## Ag$_{3}$AuGa$_{4}$Te$_{8}$ (P-4), temperature: 300
r2SCAN+rVV10 results
κ$_{L}$ along c at 300 K (r2SCAN-BTE): 0.51 W m-1 K-1